Calculated properties

When InSb3Se2Te4 (No. 160) (on the lattice of BiSb3Se2Te4) is calculated with rVV10 (remark: without LO-TO splitting), the top zone-centre optical mode is 166 cm^-1. We ran r2SCAN on PtGaGe (No. 216) (on the lattice of CoGaGe) and found that its N(E) within ~0.2 eV of E_F is 0.289 states/eV per atom, its Fermi-surface average of v_F is 10.16 10⁵ m/s, its ħω_p (directional average) is 7.874 eV and its mean ρ_0 × λ over crystal directions is 9.108 10⁻¹⁶ Ω m². We ran r2SCAN on Y2ScAg3 (No. 123) and found that its formation energy is -0.32 eV/atom. When Hf3Al4B2 (No. 155) is calculated with RPA@r2SCAN (remark: doubtful: the cell and its end members may not have kept one structure), the HfB2–HfAl2 mixing energy (P6/mmm endmembers as reference) is 364.7 meV atom⁻¹. We ran r2SCAN on Ba2CuAgCd2S5 (Cm) (+1.5% biaxial strain in the (001) plane) (remark: without LO-TO splitting) and found that its top zone-centre optical mode is 302 cm^-1. When silicon(IV) selenide (No. 72) (at 4 GPa) is calculated with QSGW, the calculated E_g is 2.87 eV. As measured, SiSe2 (phase not stated) at ambient pressure has a band gap of 2.4 eV. When NbSi3CGe3 (R3m) is calculated with PBEsol, the atomic volume is 18.6 Å³/atom. We ran r2SCAN+rVV10 on CuRh3Al4 (No. 229) (remark: doubtful: it includes the strain energy of another functional's geometry) and found that its RhAl–CuAl mixing energy (Pm-3m endmembers as reference) is 5.820 meV atom⁻¹.